Simulation summary

crystal & system & theory & remark & O–Ru bond length [Å] & d(O–Si_ads) [Å] \\
\hline
Ru(0001) with a quarter monolayer of atomic oxygen adsorbed at hcp hollows in a (2×2) arrangement & surface O atom (bonded to Ru, and to Si of the adsorbate; 0.9 Å above the adsorbate-free surface's top heavy atom) beside the adsorbed product of the step Si2Cl6 → SiCl3* + SiCl3* (SiCl3 = trichlorosilyl), adsorbate coverage of 0.99 per nm² & r²SCAN+rVV10 & the product may have lower forms & 2.06 & 1.56 \\